DFT results

[PBEsol+DMFT] hexagonal NbSe (P6_3/mmc, no. 194): largest lasting magnetic moment of any d shell in the paramagnetic regime = 0.141 μB, maximum equal-time d-shell moment = 1.731 μB, quasiparticle mass enhancement factor m*/mb = 1.149
[PBEsol+DMFT] cubic Mg2RuH6 (Fm-3m, no. 225): largest lasting magnetic moment of any d shell in the paramagnetic regime = 0.054 μB, maximum equal-time d-shell moment = 1.199 μB
[PBEsol+DMFT] tetragonal ScTiN2 (P4/mmm, no. 123), on the lattice of ScZrN2: largest lasting magnetic moment of any d shell in the paramagnetic regime = 0.131 μB, maximum equal-time d-shell moment = 1.405 μB, quasiparticle mass enhancement factor m*/mb = 1.224
[PBEsol+DMFT] tetragonal Fe3Ir (P4/mmm, no. 123): largest lasting magnetic moment of any d shell in the paramagnetic regime = 2.287 μB, maximum equal-time d-shell moment = 2.607 μB
[PBEsol+DMFT] tetragonal Ti2Mo5 (I4/mmm, no. 139): largest lasting magnetic moment of any d shell in the paramagnetic regime = 0.113 μB, maximum equal-time d-shell moment = 1.766 μB, quasiparticle mass enhancement factor m*/mb = 1.114
[PBEsol+DMFT] tetragonal Ti5Mo3 (P4/mmm, no. 123), -2.25% uniaxial strain along [001], other dimensions held: largest lasting magnetic moment of any d shell in the paramagnetic regime = 0.184 μB, maximum equal-time d-shell moment = 1.759 μB, quasiparticle mass enhancement factor m*/mb = 1.168
[PBEsol+DMFT] tetragonal Mn3CoIn4 (P4/mmm, no. 123): largest lasting magnetic moment of any d shell in the paramagnetic regime = 3.558 μB, maximum equal-time d-shell moment = 3.692 μB
[PBEsol+DMFT] monoclinic Ti6Si2BC (C2/m, no. 12), -1% biaxial strain in the (001) plane: largest lasting magnetic moment of any d shell in the paramagnetic regime = 0.114 μB, maximum equal-time d-shell moment = 1.603 μB, quasiparticle mass enhancement factor m*/mb = 1.142
[PBEsol+DMFT] MoAlO2 (R-3m): largest lasting magnetic moment of any d shell in the paramagnetic regime = 0.074 μB, maximum equal-time d-shell moment = 1.622 μB, quasiparticle mass enhancement factor m*/mb = 1.126
[PBEsol+DMFT] tetragonal SrNi2P2 (I4/mmm, no. 139), +2.4% biaxial strain in the (110) plane: largest lasting magnetic moment of any d shell in the paramagnetic regime = 0.061 μB, maximum equal-time d-shell moment = 1.006 μB, quasiparticle mass enhancement factor m*/mb = 1.195
[PBEsol+DMFT] tetragonal Nb4W5 (I4/mmm, no. 139), +3.6% uniaxial strain along [110], other dimensions held: largest lasting magnetic moment of any d shell in the paramagnetic regime = 0.032 μB, maximum equal-time d-shell moment = 1.718 μB, quasiparticle mass enhancement factor m*/mb = 1.046
[PBEsol+DMFT] cubic MoMnFeZn (F-43m, no. 216): largest lasting magnetic moment of any d shell in the paramagnetic regime = 0.966 μB, maximum equal-time d-shell moment = 2.171 μB, quasiparticle mass enhancement factor m*/mb = 1.793
[PBEsol+DMFT] orthorhombic MnGaAl3 (Imma, no. 74): largest lasting magnetic moment of any d shell in the paramagnetic regime = 0.554 μB, maximum equal-time d-shell moment = 1.971 μB, quasiparticle mass enhancement factor m*/mb = 1.489
[PBEsol+DMFT] tetragonal Au4MnS4 (I-42m, no. 121): largest lasting magnetic moment of any d shell in the paramagnetic regime = 3.988 μB, maximum equal-time d-shell moment = 4.088 μB
[PBEsol+DMFT] cubic MnCo2Ge (Fm-3m, no. 225), -1.6% biaxial strain in the (001) plane: largest lasting magnetic moment of any d shell in the paramagnetic regime = 3.364 μB, maximum equal-time d-shell moment = 3.551 μB
[PBEsol+DMFT] rhombohedral NiCo4Ge2 (R-3m, no. 166), +1.5% biaxial strain in the (0001) plane: largest lasting magnetic moment of any d shell in the paramagnetic regime = 0.325 μB, maximum equal-time d-shell moment = 1.435 μB, quasiparticle mass enhancement factor m*/mb = 1.703
[PBEsol+DMFT] monoclinic SrCo2GeP (Cm, no. 8): largest lasting magnetic moment of any d shell in the paramagnetic regime = 0.273 μB, maximum equal-time d-shell moment = 1.393 μB, quasiparticle mass enhancement factor m*/mb = 1.419
[PBEsol+DMFT] Ni5LiP (P4/mmm), +3% uniaxial strain along [110]: largest lasting magnetic moment of any d shell in the paramagnetic regime = 0.335 μB, maximum equal-time d-shell moment = 0.994 μB, quasiparticle mass enhancement factor m*/mb = 1.719
[PBEsol+DMFT] Ti6PtIn (Pm-3), at 1.5 GPa: largest lasting magnetic moment of any d shell in the paramagnetic regime = 0.230 μB, maximum equal-time d-shell moment = 1.660 μB, quasiparticle mass enhancement factor m*/mb = 1.230
[PBEsol+DMFT] tetragonal MoRh6Sn (P4/mmm, no. 123), -2% biaxial strain in the (001) plane: largest lasting magnetic moment of any d shell in the paramagnetic regime = 0.077 μB, maximum equal-time d-shell moment = 1.772 μB, quasiparticle mass enhancement factor m*/mb = 1.150
[PBEsol+DMFT] Ni7Ag2 (P-62m): largest lasting magnetic moment of any d shell in the paramagnetic regime = 0.396 μB, maximum equal-time d-shell moment = 1.038 μB, quasiparticle mass enhancement factor m*/mb = 2.619
[PBEsol+DMFT] tetragonal CoPt2Ni5 (I4/mmm, no. 139): largest lasting magnetic moment of any d shell in the paramagnetic regime = 1.656 μB, maximum equal-time d-shell moment = 1.900 μB
[PBEsol+DMFT] tetragonal FeRh4ZnCd2 (P4/mmm, no. 123) (remark: not the ground state): largest lasting magnetic moment of any d shell in the paramagnetic regime = 2.980 μB, maximum equal-time d-shell moment = 3.115 μB
[PBEsol+DMFT] inverse Heusler Fe2CoSi (F-43m, no. 216): largest lasting magnetic moment of any d shell in the paramagnetic regime = 2.433 μB, maximum equal-time d-shell moment = 2.670 μB
[PBEsol+DMFT] orthorhombic MnFeSn (Pnma, no. 62), -3.6% biaxial strain in the (001) plane, other dimensions held: largest lasting magnetic moment of any d shell in the paramagnetic regime = 2.568 μB, maximum equal-time d-shell moment = 2.981 μB
[PBEsol+DMFT] orthorhombic AuCo2Sn2 (Pmma, no. 51), on the lattice of CuCo2Sn2: largest lasting magnetic moment of any d shell in the paramagnetic regime = 0.244 μB, maximum equal-time d-shell moment = 1.365 μB, quasiparticle mass enhancement factor m*/mb = 1.432
[PBEsol+DMFT] cubic LiTiRhGe (F-43m, no. 216), on the lattice of LiHfRhGe: largest lasting magnetic moment of any d shell in the paramagnetic regime = 0.000 μB, maximum equal-time d-shell moment = 1.614 μB
[PBEsol+DMFT] PdPt2Si4 (R-3m), -0.8% biaxial strain in the (0001) plane: largest lasting magnetic moment of any d shell in the paramagnetic regime = 0.006 μB, maximum equal-time d-shell moment = 0.772 μB, quasiparticle mass enhancement factor m*/mb = 1.004
[PBEsol+DMFT] orthorhombic VW3Se8 (Pmm2, no. 25), -1.5% biaxial strain in the (010) plane, other dimensions held: largest lasting magnetic moment of any d shell in the paramagnetic regime = 0.368 μB, maximum equal-time d-shell moment = 1.841 μB, quasiparticle mass enhancement factor m*/mb = 1.249
[PBEsol+DMFT] ScFeCr2O6 (R3) (remark: not the ground state): largest lasting magnetic moment of any d shell in the paramagnetic regime = 4.743 μB, maximum equal-time d-shell moment = 4.768 μB
[PBEsol+DMFT] Mg2ZrRu4Ge (P4/mmm): largest lasting magnetic moment of any d shell in the paramagnetic regime = 0.157 μB, maximum equal-time d-shell moment = 1.428 μB, quasiparticle mass enhancement factor m*/mb = 1.228
[PBEsol+DMFT] TiIr2Ga (I4/mmm): largest lasting magnetic moment of any d shell in the paramagnetic regime = 0.055 μB, maximum equal-time d-shell moment = 1.503 μB, quasiparticle mass enhancement factor m*/mb = 1.042